Within DFT (PBEsol), tantalum(II) oxide(310) (Pm-3m, No. 221) is found to have a surface energy γ of 2.16 J/m².
Within DFT (r2SCAN), Ca3YbLu2Nb2O12 (P1, No. 1) is found to have a V/N of 12.8 Å³/atom.
Within HSE06 with spin-orbit coupling, stannite Cu2CdSiTe4 (I-42m) is found to have a minimum direct gap minus fundamental gap from HSE06 with spin-orbit coupling of 0.00 eV and a spin–orbit lowering of the HSE06 gap Eg of 0.23 eV.
Within DFT (r2SCAN), Cu3SbTe4 (Pmn21) is found to have a net magnetic moment μ of 0.00 Bohr magnetons per atom.
MgMnTa4O12 (Cmmm) was studied in hybrid DFT (HSE06), where its V/N equals 11.6 Å³/atom.
Within DFT (r2SCAN), full-Heusler Co2FeGe(331) is found to have a surface energy γ of 2.23 J/m².
jacobsite (manganous ferrite) (start: r²SCAN) was studied in spin-polarised G₀W₀@r²SCAN (with r²SCAN+U's spin-orbit coupling added), where its Eg (r²SCAN+G₀W₀+SOC) equals 1.30 eV, its exchange splitting of the conduction band edge from G0W0 on top of r2SCAN including spin-orbit coupling equals 2.08 eV and its energy of the lowest unoccupied d level above the conduction band minimum (G0W0 on r2SCAN, with SOC) equals 0.00 eV.
Within r²SCAN+rVV10, Cs4KAu3Cl2 (P4mm, No. 99) is found to have a V/N of 34.1 Å³/atom.